First-principles data

| crystal | symmetry | case | lab value | method | valence band maximum below the vacuum level [eV] |
|---|---|---|---|---|---|
| CaGe₂O₅(110) slab | P1̄ | - | - | DFT (r2SCAN) | 6.9 |
| Cd₂K₃SbO₆(101̄) slab | C2/m | - | - | DFT (r2SCAN) | 4.2 |
| chalcopyrite zinc silicon arsenide(110) slab | - | - | - | DFT (r2SCAN) | 5.4 |
| Ag₂CaTe₂(101̄1) slab | P3̄m1 | - | - | DFT (r2SCAN) | 4.8 |
| diamond cubic silicon(100) slab | - | - | ionisation energy 5.11 eV (single crystal, (100) face, photoelectric yield threshold) | DFT (r2SCAN) | 5.1 |
| MgCN₂ (magnesium cyanamide) | R3̄m | (011̄2) facet | - | DFT (r2SCAN) | 5.7 |
| BeCd₄Te₅(210) slab | I4̄ | - | - | DFT (r2SCAN) | 5.5 |
| Cu₂SrO₂(100) slab | I4₁/amd | - | - | DFT (r2SCAN) | 3.8 |
| γ-magnesium orthosilicate(100) slab | - | - | - | DFT (r2SCAN) | 7.7 |
| Zn2SeS | R3m | (11-20) surface | - | DFT (r2SCAN) | 6.1 |
| NbCoO₄(110) slab | C2/m | non-spin-polarized | - | r2SCAN+U | 6.9 |
| ZnCdMg₂O₄(102) slab | I4̄2m | - | - | DFT (r2SCAN) | 5.7 |
| Sb₄O₅I₂(100) slab | P2₁/c | - | - | r2SCAN+rVV10 | 6.4 |
| VZrF₆(100) slab | Fm3̄m | - | - | DFT (r2SCAN) | 4.7 |
| Ca3ZnO4 | Cm | (010) surface | - | DFT (r2SCAN) | 4.2 |
| antifluorite rubidium monoxide(111) slab | - | - | - | r2SCAN+rVV10 | 1.8 |